First-principles data

Calculations on the reaction MoO2Cl2 → MoOCl2* + O* at a full inhibitor layer of methanethiol (bound by MeSH → CH3S* + ½ H2; 7.8 per nm²) on bare Mo(110) (1.54 nm² cell, gas at 10 Pa) with transition-state theory on rev-vdW-DF2//r2SCAN+rVV10 (remark: not checked against measurements; from a constrained structure, not a true saddle; the adsorbed precursor is ionized, so this holds only at about one per cell; the top may be a constrained point on the way into the layer; with estimated vibrations) yield an Arrhenius activation energy of the reaction from the adsorbed state at 400 °C of 0.92 eV, a log10 of the forward rate constant from the adsorbed state (s⁻¹) at 400 °C of 5.3 and a log10 of forward reaction events per site per second at 400 °C, disregarding the reverse reaction of -0.7.

With r2SCAN molecular dynamics, we obtain for a recoiling Si atom in SiGe (space group F-43m) (bonded to 4 Ge, 144-atom cell at 0 K, kicked about 3° off [-1-1-1], 68° from pointing at a bonded neighbour, on a line that passes 2.1 Å from the Ge atom 4.1 Å ahead, one trajectory after a recoil of 9.95 eV) a PKA kinetic energy at t = 38.26 fs of 3.35 eV, a PKA kinetic energy at t = 55.08 fs of 1.32 eV, a PKA kinetic energy at t = 82.45 fs of 0.49 eV, a PKA kinetic energy at t = 127.17 fs of 0.52 eV, a PKA kinetic energy at t = 186.79 fs of 0.02 eV and a PKA kinetic energy at t = 276.22 fs of 0.01 eV.

Calculations on gaseous ZnMe(nBu) (name: butyl(methyl)zinc) with ωB97X-D3(BJ) yield a shortest central atom–ligand distance d(Zn–C) of 1.945 Å, a maximum Zn–C distance (central atom to ligand) of 1.955 Å and a θ(C–Zn–C) of 180 degrees.

With r2SCAN on r2SCAN+rVV10 geometries, we obtain for a Cl atom (bonded to Al, and to Si of the surface) of intact adsorbed AlMe2Cl on dried a-SiO₂ slab with a free OH coverage of 1.4 nm⁻² and strained Si exposed at the surface (adsorbed at an areal density of 0.69/nm²) (remark: one small patch, and a learned potential made the glass; the surface is metastable, as it has a lower form; at best metastable, as a reacted form is lower) an atoms-in-molecules (AIM) charge on Cl in the ground state of -0.78 e, a Bader charge on core-ionised Cl, counting the hole's positive charge of -0.02 e and an adsorbate's uptake of Bader electrons in response to core ionisation (overstates the charge transfer) of 0.17.

Calculations on the reaction Ru(chd)(CO)3 → Ru(chd)(CO)2* + CO (Ru(chd)(CO)3 = tricarbonyl(1,3-cyclohexadiene)ruthenium) on H-passivated Si(100)-2×1 with each dimer atom bonded to one H (supercell area 1.18 nm², p_gas = 10 Pa) with transition-state theory on ωB97M-V//r2SCAN+rVV10 (remark: r2SCAN+rVV10 missed its lab check on sticking probabilities) yield a log₁₀ of the net reaction rate per surface site (s⁻¹) at 150 °C, side reactions ignored of -11.9, a log₁₀ of the net reaction rate per surface site (s⁻¹) at 250 °C, side reactions ignored of -9.7, a log₁₀ of the net reaction rate per surface site (s⁻¹) at 350 °C, side reactions ignored of -8.1 and a log₁₀ of the net reaction rate per surface site (s⁻¹) at 450 °C, side reactions ignored of -7.0.

With r2SCAN+rVV10, we obtain for Ga-doped m-ZrO₂ (P21/c), 12.5 cat% Ga, with 3.12% compensating O vacancies (+2% biaxial strain relative to the polar phase's (111) plane, lowest-energy orientation for this phase, one Zr₂₈Ga₄O₆₂ SQS cell) (remark: not checked against measurements) a mean strain-clamped static permittivity, electronic plus ionic of 21.0, an out-of-plane static permittivity at fixed strain, long axis about 55° and twofold axis about 55° from the film normal, with the normal inside the obtuse monoclinic angle of 22.1, a direction-averaged optical permittivity of 4.89, a smallest principal value of εr^S (static) of 18.8, an intermediate principal static dielectric constant (strain-clamped) of 21.9 and a greatest principal value of the static relative permittivity tensor at zero strain change of 22.5.

Calculations on SiF₃I(ads) on the mixed Mo–Si termination of tetragonal MoSi₂(110) with optB88-vdW//rev-vdW-DF2 (remark: the same calculation in rev-vdW-DF2 missed its lab check) yield an energy of adsorption (negative = exothermic) of -0.84 eV and a reaction energy of formation from gaseous HF, SiH₄, HI and H₂ of -5.44 eV.

With scalar-relativistic r2SCAN, we obtain for an isolated neutral Pd–Bi atom pair (positive sign corresponds to δ+ on Bi, lowest electronic state obtained) an electric dipole moment μ(r = 0.9 Å) of 0.64 D, an electric dipole moment μ(r = 1 Å) of 0.89 D, an electric dipole moment μ(r = 1.1 Å) of 0.61 D, an electric dipole moment μ(r = 1.2 Å) of 0.87 D, an electric dipole moment μ(r = 1.3 Å) of 1.20 D and an electric dipole moment μ(r = 1.4 Å) of 0.86 D.

Calculations on the reaction [C4H9S]* + Mo(C6H6)2 → [C4H9S]Mo(C6H6)* + C6H6 at a full inhibitor layer of butanethiol (bound by BuSH → C4H9S* + ½ H2; 5.6 per nm²) on clean (100)-oriented TiN surface (supercell area 1.78 nm², p_gas = 10 Pa) with transition-state theory on optB88-vdW//r2SCAN+rVV10 (remark: not checked against measurements; a structure isn't fully relaxed; from a constrained structure, not a true saddle; its electronic state is in doubt; the final products' energy is unknown; the reference layer relaxed to a lower form; with estimated vibrations) yield a log₁₀ of the net reaction rate per surface site (s⁻¹) at 150 °C, side reactions ignored of -63.2, a log₁₀ of the net reaction rate per surface site (s⁻¹) at 250 °C, side reactions ignored of -51.1 and a log₁₀ of the net reaction rate per surface site (s⁻¹) at 350 °C, side reactions ignored of -42.8.

Calculations on gaseous Y(SH)2 (name: bis(sulfanyl)yttrium) with ωB97M-V//ωB97X-D3(BJ) yield an Y 5s contribution to the orbital from which the electron is removed in vertical ionisation of 57 %, an Y 4d contribution to the orbital from which the electron is removed in vertical ionisation of 25 %, a fraction of the vertically ionized orbital outside the occupied free-atom shells of 14 % and an rms radius of the hole orbital for vertical ionization of 2.0 Å.

Calculations on B19 AuCd (space group Pmma) with RPBE + Boltzmann transport (remark: the same calculation in r2SCAN missed its lab check) yield a phonon-limited electrical resistivity along a at 373 K of 11.8 μΩ cm, a ρph along the b axis at 373 K of 14.3 μΩ cm, an electron-phonon resistivity at 373 K along [001] of 14.0 μΩ cm and a direction-averaged phonon-limited resistivity at 373 K of 13.3 μΩ cm.

With PBEsol ΔSCF on r2SCAN geometries, we obtain for Si-site As in β-silicon nitride (space group #176) (charge +1, atom: N with 2 Si at 1.76 Å and 1 As at 1.78 Å, 1.8 Å from the defect) (remark: such values missed their lab check) a N 1s XPS chemical shift vs. the equivalent site in the defect-free crystal of 1.24 eV and a N 1s binding energy minus its site-averaged value in the defect-free lattice of 1.34 eV.